First-principles data

[PBEsol ΔSCF on r²SCAN+rVV10 geometries] amorphous SiO2 with 4.1 Si-CH3 per nm², O atom (in a molecule with no bond to the surface; bonded to C and Hf) of intact adsorbed Hf(MeCp)2Me(OMe), coverage 0.69 per nm² (remark: not checked against measurements; one small patch, and a learned potential made the glass): core-level O 1s binding-energy shift (relative to O bonded to C and Hf in gaseous Hf(MeCp)2Me(OMe)) = -0.80 eV
[RPBE] adsorbed Br atom on the bare (0001) surface of ruthenium, adsorbate density 0.99 nm^-2: shortest bond from adsorbate Br to surface Ru = 2.63 Å
[PBE0-D3(BJ)//ωB97X-D3(BJ)] dissociative electron capture by gaseous As(O)H to give AsO⁻ and atomic hydrogen (remark: not checked against measurements): E_th (thermochemical, 0 K) = 1.00 eV
[RPBE] VSi2 in P6222, jump of one host V atom into a neighboring V vacancy, 3.09 Å jump with fractional vector 0.5, 0, -0.33 (remark: not checked against measurements; not relaxed in its magnetic state): migration barrier = 4.53 eV
[hybrid DFT (HSE06)] O at an interstitial site in amorphous InGaZnO4 formed by cooling at 270 K/ps, at a site where it rests at charge 0 as a peroxide ion, with O bonded to In at 2.18 Å, In at 2.21 Å, and O bonded to In at 2.11 Å (remark: a learned potential made the glass; not checked against measurements, and a related check on crystals missed; a single hole may be bound too weakly; one site in one model): effective correlation energy U = -1.18 eV
[r²SCAN ΔSCF on r²SCAN+rVV10 geometries] HfO2(-111) (monoclinic, hydroxylated, 2.3 terminal OH nm⁻² + 2.3 bridging OH nm⁻²), C atom (bonded to 3 H and C) of intact adsorbed BuOH, 0.76 nm⁻² coverage (remark: not checked against measurements): core-level C 1s binding-energy shift (relative to C bonded to 3 H and C in gaseous BuOH) = -0.16 eV, initial-state part of the C 1s shift (relative to C bonded to 3 H and C in gaseous BuOH) = 0.82 eV, final-state (screening) part of the C 1s shift (relative to C bonded to 3 H and C in gaseous BuOH) = -0.98 eV
[DFT (PBEsol)] LiRh3 in Imm2, no. 44, r²SCAN geometry, a < c < b setting: specific Sharvin conductance, (111) plane = 1.30 ×10¹⁵ S/m²
[r²SCAN+rVV10] substrate-free Hf0.5Zr0.5O2 film with a thickness of 6 cation layers, cut parallel to the (101) plane of the polar Pca21 crystal, P ∥ c, alternating Hf/Zr planes, 1 × (OH⁻ on the P+ face, H⁺ on the P− face) adsorbed per 37 Å² (remark: not checked against measurements): polar displacement in the middle of the film as a fraction of the bulk value, along the bulk displacement direction = 115 %, size of the in-plane polar shift between the cation and anion sublattices in the middle of the film = 0.239 Å, cation off-centering with respect to the anion sublattice in the middle of the film, toward the positive face = 0.232 Å